Calculated properties

NH2/NH-terminated β-Si3N4(0001) (6.0 NH2 nm⁻², 6.0 NH nm⁻²), band of the scissor of NH2 bonded to Hf (mixed with the scissor of NH2 bonded to Hf and Si; 2 modes per cell) at the reacting site after the step N-HfCl2(NH2)* + NH3 → N-HfCl(NH2)2* + HCl (earlier: HfCl4 binds at N-H and loses Cl as HCl, then NH3 replaces the grafted group's Cl with NH2, releasing HCl), 1.5 nm² surface cell by r²SCAN+rVV10 (remark: not checked against measurements; the product may have lower forms) -> out-of-plane IR intensity per cell 33 km/mol
gaseous TeMe, name: methyltellurium by G0W0@ωB97X-D3(BJ)//ωB97X-D3(BJ) (remark: not checked against measurements) -> electron binding energy of occupied level 1, numbered downward from the highest with degenerate levels taken together 8.0 eV, electron binding energy of occupied level 2, numbered downward from the highest with degenerate levels taken together 8.4 eV, electron binding energy of occupied level 3, numbered downward from the highest with degenerate levels taken together 9.4 eV, electron binding energy of occupied level 4, numbered downward from the highest with degenerate levels taken together 11.2 eV, electron binding energy of occupied level 5, numbered downward from the highest with degenerate levels taken together 11.5 eV, electron binding energy of occupied level 6, numbered downward from the highest with degenerate levels taken together 14.9 eV
rhenium-doped R3m InGaZnO4 with a dopant concentration of 1.4×10²¹ cm⁻³ (11.1% of the zinc sites), crystal with separate Ga and Zn layers, periodic neutral impurities, cell held at the host r2SCAN lattice, point group 1 at the dopant, SOC neglected by LAK on r²SCAN geometries (remark: the same calculation in HSE06 missed its lab check; another form is close in energy, and other methods may prefer it) -> E_F relative to the VB edge 3.415 eV, shift of the absorption edge to higher energy 1.426 eV, electron Drude effective mass 0.491 m0, bare free-carrier plasmon energy 1.96 eV
hydroxylated m-ZrO2(-111) [4.5 bridging OH nm⁻²], etch step *Zr + *OH + HI(g) → *Zr-I + H2O(g) (HI turning OH into H2O), 1.33 nm² supercell by r²SCAN+rVV10 (remark: not checked against measurements; a higher saddle may lie on the way; no saddle was found; the barrier from the intact adsorbed state is unknown) -> max_(i<j) (E_j − E_i) along the reaction path, including desorption 0.89 eV
CCCHCHO* + O* -> CCCHCO* + OH* on Ir (100) by rev-vdW-DF2 (remark: this method missed its lab check) -> activation energy E_a (reference: reactants adsorbed separately) 1.38 eV
theta-Al2O3, oxygen vacancy, O site with 3 Al ligands, mean bond length 1.79 Å, net spin moment 1 μB when the charge is +1 and 0 μB when it is 0, metastable geometry at charge +1 by HSE06 (remark: one charge is never the lowest (negative U); such barriers missed their lab check, and real ones can be far lower) -> height of the crossing point above the initial-state minimum in the configuration coordinate diagram, electron capture at q = +1 0.87 eV, nonradiative electron capture barrier in the Marcus approximation, charge state +1 before capture 0.87 eV, ΔE_b for hole capture, q = 0 (classical, from potential energy curves along the configuration coordinate) 0.27 eV, hole capture barrier from Marcus theory (initial charge state 0) 0.21 eV
cubic Pt (Fm-3m), tantalum replacing platinum at the 60-degree (1/2)⟨110⟩ dislocation, b = 1/2⟨110⟩, line direction ⟨110⟩, slip plane (111), defect spacing of 8.3 Å along the line by r²SCAN on PBEsol geometries (remark: this method missed its lab check in other metals) -> defect–dislocation interaction energy, with attraction counted as positive 0.08 eV
Si(100)-p(2×2) (clean, buckled dimers), band of the bend of CH bonded to two C and Hf (mixed with the C-C stretch of CH bonded to two C and Hf; the 3rd highest in wavenumber of 6 such; one mode per cell) at the reacting site after the step HfCp(NMe2)3 → Hf(C5H5)(NMe2)2* + NMe2*, 1.2 nm² surface cell by rev-vdW-DF2 (remark: not checked against measurements; the product may have lower forms) -> out-of-plane IR intensity per cell 0.2 km/mol
monoclinic HfO2 (P21/c), Al on Hf's site next to S on O's site, in its lowest form at each charge by HSE06 (remark: not checked against measurements) -> charge-state +3 relaxation volume, Fermi level pinned to the valence band edge 2.7 Å^3, relaxation volume for q = +3, E_F at the CBM 2.8 Å^3, sensitivity of the defect formation energy to biaxial tensile strain in the (001) plane, charge state +3, electron chemical potential at the VBM -92 meV/%, strain sensitivity of the charged-state formation energy at the VBM, q = +3, uniaxial tensile stress along [100], signed per unit tensile strain 55 meV/%
bare β-Mo2N-type tetragonal W2N(001), ordered monolayer of the thiol C4H10S (R-SH → RS* + ½ H2, R = butyl) by optB88-vdW on rev-vdW-DF2 geometries (remark: this kind of calculation missed its lab check) -> surface density that minimises the energy per molecule, of the two values 3.64 and 5.46 5.46 molecules/nm²
polar orthorhombic (space group No. 29) HfO2 with Sr on 3.12% of cation sites, compensating V_O on 1.56% and uncompensated V_O on 1.56% of O sites, no applied stress, Hf31SrO62 quasirandom supercell (one configuration), homogeneous reversal via polar-spacer layer interchange by r2SCAN (remark: the same calculation in r2SCAN+rVV10 missed its lab check; another path to the same state is lower; real films switch at far lower fields) -> forward-switching intrinsic E_c, from the steepest gradient of the energy–polarization path 17.0 MV/cm, backward intrinsic coercive field (maximum-slope estimate from the switching path) 11.9 MV/cm
cleavage of one H atom from adsorbed SiH2Br to form SiHBr* and H* on the Sc/Si termination of ScSi(010) (axes chosen so that c < a < b) by RPBE//rev-vdW-DF2 (remark: a bond is so stretched that an adsorbate may be little more than its pieces; the saddle has no imaginary mode on a rigid slab) -> E_a from the adsorbed reactant 0.61 eV